Simulation summary

Ca3In2As4 [C2/m] | DFT (r2SCAN) | electron effective mass m* 0.32 m₀